r²SCAN run on CuPt7 (Fm-3m) finished: electrical resistivity at 300 K = 10 uOhm cm
r²SCAN run on ZrScN2 (R-3m) finished: electrical resistivity at 300 K = 13 uOhm cm
r²SCAN run on MAX-phase V2CGe finished: electrical resistivity at 300 K = 29 uOhm cm; vs experiment: resistivity 36 μΩ cm (300 K)
GGA-PBEsol run on Ti2W3Ta2 (R-3m) finished: electrical resistivity at 300 K = 28 uOhm cm
GGA-PBEsol run on Al3CuRh2 (P4/mmm) finished: electrical resistivity at 300 K = 7 uOhm cm
r²SCAN run on Al8NiZr2 (P4/mmm) finished: electrical resistivity at 300 K = 25 uOhm cm
r²SCAN run on V3HfN4 (Pmm2) finished: electrical resistivity at 300 K = 87 uOhm cm
GGA-PBEsol run on SnInCu (P4/nmm) finished: electrical resistivity at 300 K = 10 uOhm cm
r²SCAN run on Zr4IrGa (I422) finished: electrical resistivity at 300 K = 109 uOhm cm
GGA-PBEsol run on Ga2CuCaSi (Imm2) finished: electrical resistivity at 300 K = 15 uOhm cm
GGA-PBEsol run on B1 niobium carbide finished: electrical resistivity at 300 K = 18 uOhm cm; vs experiment: resistivity 34 μΩ cm (NaCl type)
GGA-PBEsol run on PtPdGeSi (Pmc21) finished: electrical resistivity at 300 K = 20 uOhm cm
GGA-PBEsol run on VTiCN (P4/nmm) finished: electrical resistivity at 300 K = 33 uOhm cm
GGA-PBEsol run on Hf4C3N (Pm-3m) finished: electrical resistivity at 300 K = 14 uOhm cm
GGA-PBEsol run on TiNbAu (P4/nmm) finished: electrical resistivity at 300 K = 26 uOhm cm
r²SCAN run on Zr4CN2 (I4/mmm) finished: electrical resistivity at 300 K = 43 uOhm cm
GGA-PBEsol run on CuMoTiZr (F-43m) finished: electrical resistivity at 300 K = 21 uOhm cm
r²SCAN run on MoZr2 (C2/m), on the lattice of Ti2Mo finished: electrical resistivity at 300 K = 27 uOhm cm
GGA-PBEsol run on copper (Fm-3m), +1.5% biaxial strain in the (110) plane, other dimensions held finished: electrical resistivity at 300 K = 2 uOhm cm; vs experiment: unstrained Cu (Fm-3m): resistivity 1.67 μΩ cm (293 K, bulk)
r²SCAN run on Mo5ZrGe2 (P-4m2) finished: electrical resistivity at 300 K = 30 uOhm cm
GGA-PBEsol run on La3Sb2Se (P-3m1) finished: electrical resistivity at 300 K = 34 uOhm cm
r²SCAN run on ordered TiGe0.5Si1.5 (C2) finished: electrical resistivity at 300 K = 12 uOhm cm
GGA-PBEsol run on In2V4CO (P-3m1) finished: electrical resistivity at 300 K = 60 uOhm cm
GGA-PBEsol run on AgTaSc (P4/nmm) finished: electrical resistivity at 300 K = 25 uOhm cm
GGA-PBEsol run on InAgZr2 (P4/mmm) finished: electrical resistivity at 300 K = 26 uOhm cm
r²SCAN run on PdPtZr6 (Pm-3) (remark: doubtful) finished: electrical resistivity at 300 K = 91 uOhm cm
r²SCAN run on Mo5Ti (P-3m1) finished: electrical resistivity at 300 K = 6 uOhm cm
GGA-PBEsol run on MgCuSn (F-43m) finished: electrical resistivity at 300 K = 5 uOhm cm
r²SCAN run on Ba4Cu (Pm-3m) (remark: doubtful) finished: electrical resistivity at 300 K = 65 uOhm cm
r²SCAN run on ZrYC2 (P4/mmm), on the lattice of YZrN2 finished: electrical resistivity at 300 K = 9 uOhm cm
r²SCAN run on IrTaZr2 (P42/mmc), on the lattice of Ti2TaIr finished: electrical resistivity at 300 K = 34 uOhm cm
r²SCAN run on Pd2LaMg2 (I4/mmm) finished: electrical resistivity at 300 K = 14 uOhm cm